At the r2SCAN+rVV10 level, a RuAl(110)/FE-Hf₀.₅Zr₀.₅O₂(001) (Pca2_1)/RuAl(110) junction at zero bias (short circuit) (8 cation planes thick, ordered alloy, CsCl-type RuAl strained to fit the film, abrupt single-domain model, polarization counted from cubic fluorite, with 1/2 O added and 1/2 H added for each outermost cation at its top interface, polarized toward the top interface, at the interface that the polarization points away from) (remark: not checked against measurements) shows a distance along the interface normal from the film's last cations to the 1st electrode layer of 2.72 Å, an out-of-plane buckling of the electrode's atomic layer adjacent to the film of 0.27 Å, an electrode Bader charge (half nearest the interface) of 3.97 e/nm², an average Bader charge of the film's outermost O atoms of -1.39 e and a greatest out-of-plane protrusion of the film's O atoms past its interfacial cation layer of 1.57 Å.
At the DFT-r2SCAN level, the Sr_{Hf}–N_{O} complex in HfO₂ (hafnium dioxide) [No. 29] (charge +2, at a 3-fold site of O, C1 symmetry, local vibrational mode: the highest of 2) (remark: its lab check passed, but had no case like this) shows a change in harmonic vibrational frequency on ¹⁵N labelling of the ¹⁴N atom of the defect of -21.5 cm-1 and a harmonic isotopic shift on replacing ¹⁶O with ¹⁸O at a site 1.35 Å from the defect's N of -17.6 cm-1.
At the HSE06 on r2SCAN geometries level, a Ga atom (bonded to 4 O; 3.70 Å from the defect) at an O vacancy holding two H (charge +2; as one H on metal and a hydroxyl; the missing O was bonded to 3 Ga; nearest metals Ga at 1.9 Å, Ga at 2.0 Å, Ga at 2.4 Å, In at 3.3 Å and Ga at 3.3 Å) in amorphous In-Ga oxide (In:Ga = 1:1) (remark: such values missed their lab check; a learned potential made the glass) shows a quadrupole interaction constant C_Q of the ⁷¹Ga nucleus of 19.6 MHz.
According to rev-vdW-DF2, the band of the O-H stretch of OH bonded to Si (one mode per cell) at the reacting site after the step O-Ru(C5H5)* + H2O → O-Ru(OH)* + CpH (earlier: RuCp2 binds at O-H and loses Cp as CpH) on α-cristobalite SiO₂(101) surface with 4.9 single silanol groups per nm² (1.6 nm² surface cell) (remark: the product may have lower forms) has a d_avg of the bonds involved in the stretching mode of 0.973 Å.
At the ωB97M-V/SMD//B3LYP-D4 level, aqueous Si-O bond rupture in the Si(NH₂)₃-OSiH₃ cluster model of Si oxynitride with H₂PO₄⁻ as the etching species (3 extra explicit H2O, [etchant] = 1 M, associative alternative to the lowest pathway found) (remark: this method missed its lab check) shows a Gibbs free energy barrier at 25 °C (largest rise from the reactants or any preceding minimum) of 98.4 kJ mol⁻¹.
According to DFT-r2SCAN, C substituting for In at the In core of a 30° Shockley partial in InP (indium(III) phosphide) [No. 216] (Burgers vector 1/6⟨112⟩, line along ⟨110⟩, glide plane (111), core structure: glide set, with its core atoms paired along the line, one defect per 16.7 Å of line) has a nearest-neighbor distance of C at the dislocation core, charge state +1 of 1.83 Å, a Löwdin atomic charge of C at the dislocation core (defect charge state +1) of -0.70 e, a lowest-energy site to core center distance (q = +1) of 0.9 Å and an excess Voronoi volume of its most stable site in the clean dislocation core, for charge state +1 of 5.0 %.
At the DFT-r2SCAN level, substitutional Si_Ti at the coincidence-site interface of C54-structure TiSi₂(001) with TiN(111) terminated by N (area per antisite 1.38 nm², commensurate at 7:19 surface cells, twist angle of 4.2°, in-plane strains of -3.1% and -3.6% in TiN, lattice axes labelled a < b < c) (remark: this method missed its lab check; an idealized interface, with no sites tried inside the TiN; may depend strongly on the coverage; the fracture surfaces are metastable; the host has moments that may be an artifact; the conductor would break within itself first) shows a Rice–Wang change in the work of separation per antisite atom on the TiSi₂ fracture surface (negative if embrittling) of -2.13 eV and a change in the ideal work of separation per unit area, antisite on the TiSi₂ fracture surface of -0.25 J m-2.
At the RPBE level, In at the coincidence interface of Mo(110) with O-terminated α-quartz SiO2(0001) (one solute atom per 1.19 nm², matched at 17:6 surface cells, rotated by 4.7°, SiO2 strained by -0.9% and -4.3%) (remark: not checked against measurements; an idealized interface, with no sites tried inside the SiO2; the partner has distorted) shows an E_seg at the most favorable segregation site, relative to a substitutional site in bulk Mo (negative if bound) of -0.69 eV.
At the B3LYP-D4/C-PCM level, the intermediate in the aqueous cleavage of the Si-O bond of Si(OH)3-OC(O)CH3 (a cluster model of deposited SiO2) by HF2⁻ (3 further explicit waters, etchant at 1 mol/L, associative path; at this point: adduct) shows a Si-O bond distance (bond to the leaving group) of 1.898 Å, an internuclear separation R(Si–F) of the new bond of 1.694 Å and an angle θ between the newly formed bond and the bond to the leaving group (LG) of 176 °.
According to DFT-r2SCAN, an O atom (bonded to 2 In and 1 Zn; to 3 In and 1 Zn without the defect; 3.01 Å from the defect) at an O vacancy (charge 0; the missing O was bonded to 3 In; nearest metals In at 1.3 Å, In at 1.7 Å, In at 3.4 Å, Zn at 3.5 Å and In at 3.5 Å) in In-Zn-O in the amorphous phase (In:Zn at. ratio 2:1) (remark: such values missed their lab check; a learned potential made the glass; the structure isn't a minimum in HSE06; it may ionize in a larger cell; includes a lasting rearrangement of the glass) has a C_Q (e²qQ/h) of ¹⁷O of 2.48 MHz and an EFG asymmetry parameter η of 0.48.
According to DD-PBE0 on HSE06 geometries, the V_{Si}–Sn_{Ge} complex in zinc-blende SiGe (an ordered alloy, charge +1, spin 1/2, about Cs symmetry, nucleus: Sn with 3 Si at 2.68 to 2.71 Å, part of the defect, 3.21 Å from the atom with the most spin) (remark: sensitive to the k-mesh; rough, as it's sensitive to the k-mesh; the isotropic part lacks core polarization) has a Fermi contact term of the ¹¹⁹Sn hyperfine interaction of 94.5 MHz and an A_dip(¹¹⁹Sn) (A∥ = A_iso + 2A_dip) of 5.87 MHz.
According to r2SCAN+rVV10, a Ga dangling bond backed by two As atoms and one O atom near the Al₂O₃ interface with the cation-terminated (001) face of In₀.₅Ga₀.₅As (0.5 Å into the In0.5Ga0.5As from interface 2, the lower cation-terminated (001) face of In0.5Ga0.5As against Al2O3, total charge 0, reaction: Ga• + H2S → Ga-SH + H) (remark: one path at one site in one model; the released atom ends up bonded, not free; not checked against measurements) has a barrier for the forward reaction of 0.90 eV.